Calculated properties

compound; space group; system; method; remark; result
Hg2ZnTe3; I-4m2; -; DFT-r2SCAN; -; magnetic moment 0.0 μ_B/atom
Zr5KN6; P-3m1; -; DFT-r2SCAN; -; magnetic moment 0.0 μ_B/atom
CaB2 (calcium diboride); P6/mmm; -; DFT-r2SCAN; -; bulk modulus 125 GPa
V6Ni4Bi2Ag3NaO24; C2/c; -; r²SCAN+U; -; "ρ_calc 5.80 g/cm^3; energy above the convex hull of competing phases 16 meV atom⁻¹"
Nb4Ti3Pb4Ba4O24; Cm; -; DFT-HSE06; -; calculated band gap 3.7 eV
Sn2FeGeS4; P1; -; DFT-r2SCAN; -; magnetic moment 0.0 μ_B/atom
CaO2 (calcium peroxide); I4/mmm; -; HSE06, on the structure from r²SCAN; -; high-frequency dielectric constant (HSE06) 3.02
Hf2CN4; P-3m1; -; DFT-r2SCAN; -; "electron effective mass for density of states calculations 1.78 mₑ; m*_DOS,h 4.11 mₑ; minimum interband spacing to the next-higher band over near-edge electron states 1.15 eV; m*e along the lightest axis 0.65 mₑ; effective electron mass mn* in the direction of largest mass 3.78 mₑ; energy separation between the CBM and the opposite-spin conduction band edge 0.00 eV"
Ca2YC6; C2/m; -; DFT-r2SCAN; -; volume per atom 15 Å3/atom
ReMo2; P-3m1; -; r²SCAN+rVV10; -; "G 143 GPa; elastic modulus (E) 373 GPa"
beta-boric oxide; Cmc2_1; temperature: 300, bands: hse06, carriers: electrons, doping: 19; AMSET (r²SCAN's bands fitted to HSE06's, with spin-orbit coupling); -; "S (AMSET, ne = 10¹⁹ cm⁻³, T = 300 K) -230 μV/K; peak n-type thermoelectric power factor S²σ at room temperature from AMSET 5.7 μW/(cm K²); (S²σ)_max along the best-performing axis (n-type, T = 300 K, AMSET) 7.1 μW/(cm K²); AMSET peak σS² along the most favourable axis divided by σS² along the least favourable axis at equal n-type doping and 300 K 1.7; peak n-type ZT at room temperature with an assumed lattice thermal conductivity 0.16"
Ba7O6; P-3m1; spin-orbit: if heavy; isotropic Eliashberg theory in r²SCAN; -; isotropic Eliashberg Tc 0.0 K
GeWO5; I-4; -; DFT-r2SCAN; -; "G 92 GPa; elastic modulus (E) 235 GPa"
Au5W2Ta3Mg4; P4/mmm; -; DFT-r2SCAN; -; heat of formation -0.4 eV per atom
Y2Gd2O4TeF2; R-3m; -; DFT-r2SCAN; -; volume per atom 16 Å3/atom
NiBi4Te3; R3m; (10-17) facet, no spin; r²SCAN+rVV10; perhaps lowered by a distortion; specific surface energy 0.4 J m-2